Computed values

Task: estimate the optB88-vdW//r²SCAN+rVV10 result for dimethylbis(methylcyclopentadienyl)hafnium adsorbed on a full inhibitor layer of acetylacetone (enol) (bound by Hacac + NH2* → C5H7O2* + NH3; 3.4 per nm²), less one molecule per cell, on amorphous Si3N4 with 4.3 NH2 and 4.3 NH per nm² (1.16 nm² cell) (remark: not checked against measurements; one patch of a glass that a learned potential made; the slab has a lower form).
Answer: molecular adsorption energy (negative if bound) -1.17 eV

Q: What does ωB97X-D3(BJ) give for gaseous Sn(SiH3)2 (name: bis(silyl)tin)?
A: The center-to-ligand Sn-Si separation is 2.589 Å and the Si–Sn–Si valence angle is 84 deg.

Task: estimate the r²SCAN+rVV10 result for Hf₀.₅Zr₀.₅O₂ in the centrosymmetric orthorhombic Pbcn structure with gadolinium substituting for 6.25% of the cations and fluorine for 3.12% of the anions (fully relaxed, single Hf₁₅Zr₁₅Gd₂O₆₂F₂ SQS).
Answer: V/N_cation 36.95 Å3

Q: What does r²SCAN+rVV10//rev-vdW-DF2 give for adsorbed CH₃CNC on Rh(111) (remark: the same calculation in rev-vdW-DF2 missed its lab check; the slab's lower magnetic state isn't used)?
A: The ΔE_form with CH₄, NH₃ and H₂ gases as the energy reference is 4.11 eV.